Simulation summary

* RbLiPuBr5 (C2/c): r2SCAN+rVV10 shortest Li–Br distance 2.50 Å, shortest Pu–Br distance 2.86 Å, shortest Rb–Br distance 3.35 Å
* Ga3SZr5 (P63/mcm, No. 193): r2SCAN N_4d(E_F) of Zr in states/(eV·Zr atom) 0.91, N_4s(E_F) of Ga in states/(eV·Ga atom) 0.005, N_4p(E_F) of Ga in states/(eV·Ga atom) 0.17, N_3p(E_F) of S in states/(eV·S atom) 0.076
* Cu2Zn20Zr (Fd-3m, No. 227): r2SCAN V_zz at the Zr nucleus 0.00 ×10²¹ V/m², V_zz at the Cu nucleus -2.48 ×10²¹ V/m², EFG asymmetry (Cu) 0.00, magnitude of C_Q(Cu) 13.2 MHz, frequency of the uppermost Cu NQR line 6.61 MHz
* Pt4Zr (Imma, No. 74): r2SCAN E_f -0.9 eV/atom
* AuPt3Si4Y2 (P-4m2, No. 115): r2SCAN electronic density of states N(E_F) with SO coupling 0.36 per eV per atom
* Cu3Pt4Sb (I4/mmm, No. 139): r2SCAN real part ε_1 of the complex permittivity for 633 nm light -2.7, imaginary relative permittivity (2nk) at 633 nm 21
* La4STe3 (R-3m, No. 166): r2SCAN+rVV10 real part ε_1 of the complex permittivity for 633 nm light 0.25, imaginary relative permittivity (2nk) at 633 nm 3.2
* I4PdRb2 (P4/mmm, No. 123): r2SCAN+rVV10 E_f -1.1 eV/atom